DFT results

Crystal & Space group & Theory & Largest lasting moment of a d shell in the paramagnet [μB] & Largest instantaneous moment of a d shell [μB] & Mass enhancement of the quasiparticles \\
\hline
monoclinic V8CrFe3 & C2/m, monoclinic & PBEsol+DMFT & 0.538 & 1.995 & 1.440 \\